First-principles data

## LaPaO4 (P4/mmm)
HSE06 results
theoretical band gap E_g: 3.88 eV

## CdBe₂S₃ (Cmc2₁, #36)
HSE06 results
theoretical band gap E_g: 4.23 eV